orthorhombic Zr2Al3 (100) surface (Fdd2, #43), 7.2 Å film by DFT-PBEsol => work function 3.92 eV